DFT results

InNiY (P6_3/mmc) was studied in PET-OMat-S (machine-learned potential), where its arithmetic mean of the Voigt and Reuss shear moduli equals 23.05 GPa, its VRH Young's modulus equals 62.74 GPa, its relative total energy (P-62m phase taken as zero) equals 89.85 meV per atom, its ν_H equals 0.361, its longitudinal wave velocity of the polycrystalline aggregate equals 3.886 km/s and its v_t (polycrystal) equals 1.812 km/s.
Within SevenNet-0 (machine-learned potential), Hf2Ni3Y2 (R-3m) is found to have an arithmetic mean of the Voigt and Reuss shear moduli of 18.37 GPa, a VRH Young's modulus of 51.09 GPa, a stiffness matrix element C11 of 115.5 GPa, a stiffness matrix element C12 of 82.05 GPa, a stiffness matrix element C13 of 69.15 GPa and a stiffness matrix element C33 of 73.36 GPa.
Within DFT (PBEsol), LaLuN2 (P4/mmm) is found to have an arithmetic mean of the Voigt and Reuss shear moduli of 95.21 GPa, a VRH Young's modulus of 235.2 GPa, a stiffness matrix element C11 of 265.4 GPa, a stiffness matrix element C12 of 86.27 GPa, a stiffness matrix element C13 of 84.92 GPa and a stiffness matrix element C33 of 290.2 GPa.
CdCl6CsY (P312) was studied in DFT (r2SCAN), where its arithmetic mean of the Voigt and Reuss shear moduli equals 5.48 GPa, its VRH Young's modulus equals 14.69 GPa, its stiffness matrix element C11 equals 29.33 GPa, its stiffness matrix element C12 equals 15.44 GPa and its stiffness matrix element C13 equals 11.56 GPa.
AuCu2GaS4 (Ama2) was studied in PET-OMAD-S (machine-learned potential), where its arithmetic mean of the Voigt and Reuss shear moduli equals 20.23 GPa, its VRH Young's modulus equals 56.29 GPa, its largest normal-mode wavenumber at the simulation cell's Brillouin-zone center equals 336.8 1/cm, its relative energy E_rel (reference: I-42m ordering) equals -1.567 meV per atom, its ν_H equals 0.391 and its longitudinal wave velocity of the polycrystalline aggregate equals 4.409 km/s.
C2CaCoCr (I-4m2) was studied in PET-OMat-S (machine-learned potential), where its arithmetic mean of the Voigt and Reuss shear moduli equals 52.04 GPa, its VRH Young's modulus equals 133.7 GPa, its stiffness matrix element C11 equals 262.1 GPa, its stiffness matrix element C12 equals 49.44 GPa, its stiffness matrix element C13 equals 48.34 GPa and its stiffness matrix element C33 equals 147.3 GPa.
Within MACE-MPA-0+D3(BJ) (machine-learned potential), P8Se11Te (P1) is found to have an arithmetic mean of the Voigt and Reuss shear moduli of 10.28 GPa, a VRH Young's modulus of 26.33 GPa and a ν_H of 0.280.
Within EAM (force field), Pd5Pt (P-62m) is found to have an arithmetic mean of the Voigt and Reuss shear moduli of 56.30 GPa, a VRH Young's modulus of 153.8 GPa, a stiffness matrix element C11 of 293.4 GPa, a stiffness matrix element C12 of 170.2 GPa, a stiffness matrix element C13 of 127.0 GPa and a stiffness matrix element C33 of 294.8 GPa.
Within EAM (force field), AgCu2 (Cmcm) is found to have an arithmetic mean of the Voigt and Reuss shear moduli of 27.96 GPa, a VRH Young's modulus of 78.03 GPa, a ν_H of 0.396, a longitudinal wave velocity of the polycrystalline aggregate of 4.177 km/s, a v_t (polycrystal) of 1.736 km/s and a Debye temperature Θ_D from the average sound velocity of 242.5 K.
Co2Fe2Mn3 (Fmmm) was studied in PET-OMat-S (machine-learned potential), where its arithmetic mean of the Voigt and Reuss shear moduli equals 65.71 GPa, its VRH Young's modulus equals 175.6 GPa, its ν_H equals 0.336, its longitudinal wave velocity of the polycrystalline aggregate equals 5.667 km/s, its v_t (polycrystal) equals 2.814 km/s and its Debye temperature Θ_D from the average sound velocity equals 419.3 K.
Within PET-OMAD-S (machine-learned potential), In3Ta5 (Cmmm) is found to have an arithmetic mean of the Voigt and Reuss shear moduli of 64.10 GPa, a VRH Young's modulus of 169.5 GPa, a ν_H of 0.323, a longitudinal wave velocity of the polycrystalline aggregate of 4.187 km/s, a v_t (polycrystal) of 2.143 km/s and a Debye temperature Θ_D from the average sound velocity of 269.9 K.
Within MACE-MPA-0+D3(BJ) (machine-learned potential), Li2HfBr6 (P-31m) is found to have an arithmetic mean of the Voigt and Reuss shear moduli of 10.61 GPa, a VRH Young's modulus of 26.49 GPa, a stiffness matrix element C11 of 48.59 GPa, a stiffness matrix element C12 of 11.78 GPa, a stiffness matrix element C13 of 4.35 GPa and a stiffness matrix element C33 of 28.04 GPa.